Task: estimate the optB86b-vdW result for C2 Ti1 W1 (space group P6̄).
Answer: formation energy 0.0 eV/atom

Task: estimate the r2SCAN meta-GGA result for O8 Ru3 V1 (space group Immm).
Answer: formation energy -1.5 eV/atom

Task: estimate the SOGGA result for Hf1 Se2 Te2 W1 (space group P6̄m2) (remark: doubtful: it includes the strain energy of another functional's geometry).
Answer: formation energy -0.5 eV/atom

Task: estimate the HSE06+D3(BJ) result for Al2 Ba1 O6 Sn1 (space group P3̄m1) (remark: doubtful: it includes the strain energy of another functional's geometry).
Answer: formation energy -2.4 eV/atom

Q: What does GGA-PBEsol give for Ag3 Au4 Cu1 Sc4 (space group I4mm)?
A: The formation energy is -0.6 eV/atom.

Q: What does GGA-PBEsol give for I2 O4 Pb3 Te1 (space group Amm2)?
A: The formation energy is -1.1 eV/atom.

Task: estimate the HSE06 hybrid DFT result for Hf1 Li4 S4 (space group I4̄2m).
Answer: formation energy -1.5 eV/atom

Q: What does GGA-PBEsol give for FeB-type hafnium monosilicide?
A: The formation energy is -0.9 eV/atom.
As measured, it has a formation enthalpy of -0.737 eV/atom (298 K).

Q: What does r2SCAN meta-GGA give for Cr1 Fe2 Mn1 Zr2 (space group C2/m) (remark: doubtful)?
A: The formation energy is -0.1 eV/atom.

Q: What does r2SCAN meta-GGA give for RbZnCdBO3Cl2 (space group R3)?
A: The formation energy is -2.0 eV/atom.

Task: estimate the DFT-LDA result for KNaLiSb (space group R3m).
Answer: formation energy -0.5 eV/atom

Q: What does HSE06 hybrid DFT give for Ca1 Cd1 Cu1 La1 (space group F4̄3m) (remark: doubtful: it includes the strain energy of another functional's geometry)?
A: The formation energy is -0.2 eV/atom.

Q: What does vdW-DF give for LaAuO (space group P4/nmm)?
A: The formation energy is -2.4 eV/atom.

Task: estimate the LAK result for Al3 As2 Ga1 Sb2 (space group Cm) (remark: doubtful: it includes the strain energy of another functional's geometry).
Answer: formation energy -0.4 eV/atom

Q: What does SCAN give for InGa2AlP4 (space group Pmm2)?
A: The formation energy is -0.5 eV/atom.

Task: estimate the r2SCAN meta-GGA result for Nb1 Pt1 (space group Amm2).
Answer: formation energy -0.5 eV/atom

Q: What does MACE-MPA-0+D3(BJ) (machine-learned potential) give for K5AuP2 (space group R-3m)?
A: The formation energy is -0.4 eV/atom.

Q: What does r2SCAN meta-GGA give for Fe1 Ru3 (space group C2/m) (remark: not the ground state)?
A: The formation energy is 0.2 eV/atom.

Q: What does r2SCAN+D4 give for chalcopyrite Ga₀.₅Al₀.₅P?
A: The formation energy is -0.6 eV/atom.

Task: estimate the r2SCAN+D3(BJ)+SOC result for Zr5ScRu2Pt4 (space group I4mm).
Answer: formation energy -0.9 eV/atom

Task: estimate the PET-MAD-S 1.6 (machine-learned potential) result for Hf3 Mg1 N4 (space group Pm3̄m).
Answer: formation energy -1.8 eV/atom

Q: What does PET-OMat-S (machine-learned potential) give for Ge1 Sn2 (space group P3m1)?
A: The formation energy is 0.1 eV/atom.

Task: estimate the DFT-LDA result for CuInSn (space group P42/mmc).
Answer: formation energy 0.0 eV/atom

Task: estimate the r2SCAN+D3(BJ) result for silver metagermanate (Ag₂GeO₃) (space group P2₁2₁2₁).
Answer: formation energy -1.0 eV/atom